First-principles data

cesium cerium fluoride (CsCeF5) (P21/c, #14), (010) surface plane, terminated by 2 Cs, with 4 F beneath, from the bulk band edges
functional: r2SCAN meta-GGA
electron affinity: 4.18 eV